1. Y(OH)2Cl [#11]: r2SCAN+rVV10 magnetic moment 0.00 μ_B/atom
2. Co6Si2B [#189], (21-30) facet: r²SCAN surface energy 2.43 J/m²
3. LuBi3O6 [R-3], (10-10) surface: r²SCAN (remark: perhaps lowered by a distortion) surface energy 0.39 J/m²
4. Ba3(AsO4)2 [#166]: diffusion Monte Carlo on cohesion (with LDA's fixed nodes) DMC cohesive energy 5.19 eV atom⁻¹
5. CoSeO4·5H2O [P-1], (011) surface: r2SCAN+rVV10 surface energy 0.31 J/m²
6. Cd2MnI6 [#162]: r2SCAN with spin-orbit coupling in second variation μ_orb of the most magnetic atom (r2SCAN) 0.017 Bohr magnetons
7. Sc4NiAg3 [#123]: r²SCAN modulus of elasticity in shear 34 GPa, modulus of elasticity in tension 90 GPa
8. Tb2Cr2C3 [#12], j: 0.48, double counting: fixed, bands: r2scan, kelvin: 600: r2SCAN+DMFT at 600 K with J = 0.48 eV and a fixed double counting, paramagnetic (remark: 4f levels left out; 4f moments left out) paramagnetic DMFT band gap 0.0 eV, correlation-induced mass enhancement calculated with DMFT 1.16, coefficient of the T-linear electronic heat capacity per formula unit in DMFT 11.5 mJ/(mol K²), maximum persistent local magnetic moment along one axis in the paramagnetic state (DMFT) 0.17 Bohr magnetons, highest DMFT-calculated instantaneous local moment along the quantization axis 1.771 Bohr magnetons
9. Cs3ScF6 [#128]: r2SCAN+rVV10 density 4.33 g/cm3, E_hull (compound itself excluded from the hull) -7 meV per atom, cohesive energy per atom 4.76 eV atom⁻¹
10. GdH2 [#225]: r²SCAN maximum local magnetic moment 6.93 Bohr magnetons, J_s 0.00 T, absolute value of the spin polarization at E_F 0.00 %, energy gain of the FM state over the most stable alternative spin configuration -16 meV per magnetic atom
11. Th3PS2 [Immm]: the RPA on the volume (on r2SCAN's orbitals) RPA equilibrium volume 23.52 A^3/atom
12. K2Sr3Br8 [#12]: r2SCAN+rVV10 density 3.16 g/cm3, E_hull (compound itself excluded from the hull) 64 meV per atom, cohesive energy per atom 3.73 eV atom⁻¹